Calculated properties

Formula	System	Method	Remark	Net Si growth per cycle (300 °C) [atoms/nm²]	Net Ti growth per cycle (300 °C) [atoms/nm²]
thermal ALD of TiSi2 on Si/Ti-terminated C54-TiSi2(131) (axes a < b < c) from Ti(CH3)2Cp2, then SiH4	doses: 10 Pa for 2 s then 100 Pa for 10 s, with 5 s purges	a mean-field microkinetic model on r2SCAN+rVV10//rev-vdW-DF2 (worse than guessing on published processes)	this model missed its lab check; the model has no sink for the precursor's carbon, so any that stays limits growth; saturation is unsure, as dense layers rebuild the surface; no growth of TiSi2, with solid SiC favoured; that may be false, as this functional puts deposition too far uphill; not yet steady	0.00	0.00